(010)-oriented ordered Hg0.5Zn0.5S surface in Pmn2_1, 8.0 Å film by DFT (PBEsol) => ionization potential 5.73 eV
Ge2SeTe in P21/m, sheet, 1 layer by HSE06 hybrid DFT => ionization potential 4.40 eV
InSbSe3, neutral Se monovacancy (next to 3 In and 3 Sb) in a sheet, 20-atom cell by DFT-LDA => ionization potential 5.36 eV
NaNiO2 in Pmmn, (010) surface, 9.0 Å film by r2SCAN+rVV10 => ionization potential 4.21 eV
B2O9S2 in C2, nanosheet, 1 layer by HSE06+D3 => ionization potential 11.01 eV
(100)-oriented ordered Cd0.4Hg0.6Te surface in Imm2, 4.6 Å film by DFT (PBEsol) => ionization potential 5.13 eV
Hf2Se6Sn in C2/m, nanosheet, 1 layer by optB86b-vdW => ionization potential 5.92 eV
(100)-oriented Al2Se4Te surface in I4/m, 11.2 Å film by r2SCAN meta-GGA => ionization potential 6.05 eV
(11-20)-oriented LiNaTe2Zn surface in P3m1, 6.6 Å film by DFT-LDA => ionization potential 5.28 eV
HgGaSbTe in R3m, (11-20) surface, 6.6 Å film by r2SCAN meta-GGA => ionization potential 5.08 eV
Ti2Fe3Sb2 in R3m, (11-20) surface, 4.2 Å film by r2SCAN meta-GGA => ionization potential 4.18 eV
(010)-oriented HfIn2O7Si surface in Cm, 8.8 Å film by HISS => ionization potential 8.55 eV
(100)-oriented CaI4Tl2 surface in C2/m, 19.6 Å film by TM (remark: doubtful: the cells may differ in a second way, such as a distortion that only some of them made, so their differences needn't come from the stated change) => ionization potential 5.87 eV
(100)-oriented AgAl2CuSe4 surface in I-42m, 5.6 Å film by HISS+SOC => ionization potential 6.54 eV
(100)-oriented HgSSe2Zn2 surface in I-4m2, 6.0 Å film by r2SCAN meta-GGA => ionization potential 5.61 eV
(001)-oriented ordered Ge0.2Si0.8 surface in I4_1/amd, 6.8 Å film, hydrogen-capped by DFT (PBEsol) => ionization potential 5.16 eV
Tl2Cu2GeTe4 in Fmm2, (110) surface, 4.1 Å film by HISS => ionization potential 5.67 eV
GaInSSe, nanosheet by HSE03 (remark: doubtful) => ionization potential 6.47 eV
(110)-oriented ordered Sr0.8Ca0.2Te surface in I4/mmm, 6.6 Å film by N12 => ionization potential 4.35 eV
InAt3 in C2/m, sheet, 2 layers by HSE06+D3 => ionization potential 6.36 eV
S2Sb in C2/m, nanosheet, 4 layers by r2SCAN+D4 => ionization potential 4.91 eV
(11-20)-oriented CoO6SeSr surface in P312, 4.9 Å film by HISS (remark: doubtful: this k-mesh is coarse for a metal) => ionization potential 8.76 eV
Ga2Al2NP3 in P3m1, (11-20) surface, 5.5 Å film by r2SCAN meta-GGA => ionization potential 5.78 eV
(101)-oriented rutile tin dioxide surface in P4_2/mnm, 13.3 Å film by r2SCAN meta-GGA => ionization potential 7.49 eV [observed: SnO2 (P42/mnm): ionisation energy 8.6 eV]